Computed values

1. Nb5Pd4As4(110) surface [I4/m, No. 87], 22.2 Å thick: HSE (remark: doubtful: it includes the strain energy of another functional's geometry) surface energy per unit area 1.38 J m⁻²
2. CrGaSe3 [Cc], Pb substituting for Cr, 1 in 6: HSE (remark: doubtful: it includes the strain energy of another functional's geometry) substitution energy 2.06 eV
3. ordered LaGa0.5Al2.5 [Amm2, No. 38]: HSE atomic volume 22.2 Å3/atom
4. ordered In0.5Al0.5Se(11-20) surface [R3m, No. 160], 5.6 Å thick: HISS ionization potential (IP) 5.53 eV